r2SCAN meta-GGA gives Fe4Co (I4/mmm) a modulus of elasticity in shear of 94 GPa and a tensile modulus of 242 GPa.
r2SCAN meta-GGA predicts that Sr2PdGa3 (P-6m2) has a computed VBM–CBM gap of 0.00 eV.
r2SCAN meta-GGA gives CaCu9Ga4 (I4/mcm) a formation energy per atom of -0.20 eV per atom.
r2SCAN meta-GGA predicts that Y$_{5}$AsS$_{4}$ (Immm, orthorhombic) has a magnetization M of 0.00 μ_B/atom.
r2SCAN meta-GGA predicts that Zr$_{3}$Ga$_{2}$ (P4/mbm, tetragonal) has a largest local moment of 0.57 μB, a J$_{s}$ of 0.00 T, an absolute value of the spin polarization at E$_{F}$ of 0.00 % and an energy of the lowest non-ferromagnetic order relative to the ferromagnetic state of -37 meV per magnetic atom.
r2SCAN+U predicts that MgV$_{4}$O$_{9}$ (P4/n, tetragonal) has a largest local moment of 0.71 μB, a J$_{s}$ of 0.00 T and an energy of the lowest non-ferromagnetic order relative to the ferromagnetic state of -3 meV per magnetic atom.
r2SCAN meta-GGA predicts that TaVC(0001) surface (P3m1, trigonal) has a surface energy per unit area of 2.88 J m-2.
an NMR calculation (GIPAW in r2SCAN-L) predicts that AgCdInS$_{3}$ (Cm, monoclinic) has a span of the ¹¹³Cd magnetic shielding tensor of 179.1 ppm.